Calculated properties

tetragonal C₈KTa₈ in I4/mmm, tetragonal
functional: revTPSS
calculated Eg: 0.00 eV

BaInGe4N7 in P63mc
functional: DD-RSH-CAM with spin-orbit coupling
calculated Eg^dir − Eg (DD-RSH-CAM): 0.00 eV

trigonal Ge₄Ir in P3₁21, trigonal
functional: r²SCAN
ρ: 9.11 g/cm³
energy relative to competing phases: 36 meV atom⁻¹
energy of cohesion: 4.64 eV atom⁻¹
DOS(EF): 0.23 per eV per atom

cubic CdO2 in Pa-3
functional: HSE06
calculated lowest direct bandgap: 3.08 eV
calculated band-gap energy (incl. SOC): 3.06 eV
ρ: 6.38 g/cm³
energy relative to competing phases: 177 meV atom⁻¹

trigonal Hf₅N₆ in P-3m1, trigonal
functional: r²SCAN
bulk modulus B: 240 GPa

rhombohedral N₆V₇ in R-3, rhombohedral
functional: r²SCAN
ρ: 6.24 g/cm³
energy relative to competing phases: 101 meV atom⁻¹
energy of cohesion: 5.92 eV atom⁻¹
DOS(EF): 0.18 per eV per atom

hexagonal Ca₅O₁₃V₃ in P6₃/m, hexagonal
functional: r2SCANh
maximum on-site magnetic moment: 0.89 μ_B
magnetisation μ0M: 0.00 T
ferromagnetic stabilization energy relative to the lowest competing magnetic order: -12 meV per magnetic atom

rhombohedral ordered MgSe₀.₂S₀.₈ in R-3m, rhombohedral
functional: r2SCAN+rVV10
net magnetic moment μ: 0.00 Bohr magnetons per atom

monoclinic B₄C₅Ta₆(001) in C2/m, monoclinic
functional: r²SCAN
work function Φ: 6.19 eV

rhombohedral ordered Cs₀.₂₅Rb₀.₇₅LuO₂ in R-3m, rhombohedral
functional: r2SCAN+U ΔSCF, scaled to measurement
estimated position of the lowest-energy 4f–5d absorption of trivalent cerium: 2.09 eV

gahnite (zinc aluminate)
functional: G0W0@r2SCAN
one-shot GW band gap: 7.26 eV

InMoO2 in P21/m
functional: r2SCAN+rVV10
shear modulus: 54 GPa
elastic modulus: 140 GPa

rhombohedral C₁₉Sc₁₂V₈ in R3m, rhombohedral
functional: r²SCAN
remark: the magnetic order is undecided
maximum on-site magnetic moment: 0.41 μ_B
magnetisation μ0M: 0.02 T
magnitude of the spin polarisation of the Fermi-level density of states: 3 %
ferromagnetic stabilization energy relative to the lowest competing magnetic order: -3 meV per magnetic atom

Ta3ZnN in Cmcm, neutral N vacancy, N-rich
functional: r²SCAN
E_form: 3.33 eV

tetragonal Cs₃Ge₈Ni₈Sr₂ in P4/mmm, tetragonal
functional: r2SCAN+rVV10
volume per atom: 23.3 Å³/atom

monoclinic AlCuHfZn₂Zr in Cm, monoclinic
functional: r²SCAN
bulk modulus B: 124 GPa